Simulation summary

crystal & system & functional & remark & isotropic ⁹¹Zr HFCC [MHz] \\
\hline
baddeleyite (ZrO2) & hafnium replacing zirconium adjacent to carbon replacing oxygen, charge +3, spin 1/2, on the O site with 3 Zr at a mean 2.09 Å, about C1 symmetry, nucleus: Zr with 6 O at 2.06 to 2.21 Å and 1 C at 2.33 Å, 2.33 Å from the atom with the most spin & r2SCAN on HSE06 geometries & the isotropic part is numerically unsure by about 3 MHz; the isotropic part lacks core polarization; in a test radical the isotropic part was over 25% off the all-electron value & -4.48 \\